InAl3SbAs3 in P1 / HSE06 / calculated band gap 1.52 eV
Pd-Ni-Au-In compound PdNiAuIn2 in P3m1 / PBEsol / lowest optical phonon frequency at Γ (imaginary shown as negative) 79.65 cm⁻¹
ordered Cs0.25Rb0.75SnBi in Cm / PET-OMat-S+D3(BJ) (machine-learned potential) / transverse acoustic velocity vT in polycrystalline form 1.302 km/s / θD^el 125.5 K
ordered Mg0.2Hg0.4Zn0.4Te(11-20) slab in R3m, film thickness 8.9 Å / HISS / electron affinity 3.63 eV
BeSnPAs in I212121, Ge substituting for Sn, 1 in 8 / HSE06 (remark: doubtful: it includes the strain energy of another functional's geometry) / ΔE_sub 0.07 eV
Pt-Ag compound Pt8Ag in I4/mmm / r2SCAN / unit-cell edge length a 10.17 angstrom / lattice parameter c 2.722 angstrom
Ca2Sb2O2Se3 in C2/m / SevenNet-l3i5 (machine-learned potential) / cell volume per atom 23.1 A^3/atom
Ti2WSi2 (titanium tungsten silicide) in P4/mbm, (100) surface plane, film thickness 9.7 Å / HISS+SOC / work function 4.36 eV
Ti2Pt9Ge in P4/mmm, Cu substituting for Pt (site 1 of 4), 1 in 18 / r2SCAN / unit-cell edge length a 3.925 angstrom / lattice parameter c 11.67 angstrom / average nearest-neighbor distance at the 12-coordinate dopant site 2.762 angstrom / relative change in volume per atom -1.006 %
ordered Cd0.125Hg0.125Zn0.75Se in P-42m, Sb_Zn defect (site 1 of 3), doped with 16.7% antimony / SCAN+rVV10 / net spin magnetization integrated over the cell 0.960 μB / largest on-site spin moment 0.208 μB
In3Se2 in Fdd2 / PBEsol / unit-cell edge length a 12.13 angstrom / lattice parameter b 13.18 angstrom / lattice parameter c 6.264 angstrom
Fe6CoSi (iron cobalt silicide) in P4/mmm, Sb_Si defect, 1 of 4 replaced / r2SCAN / ΔE_sub 1.58 eV
Bi2Te3-type In2Te3, Ru_In defect, 1 of 14 replaced / HISS / DOS near EF (about ±0.4 eV) 0.230 states/eV per atom
Ni-Au-Sn compound NiAuSn6 in C2/m, Pb_Sn defect (site 3 of 4), 1 of 24 replaced / r²SCAN+rVV10+SOC (remark: doubtful) / DOS near EF (about ±0.4 eV) 0.446 states/eV per atom
Ti-Cu compound Ti3Cu in Pm-3n / r2SCAN / unit-cell edge length a 4.970 angstrom
alpha-cristobalite GeO2 in P41212, (101) surface, 4.1 Å film / LDA / VBM depth below vacuum 8.54 eV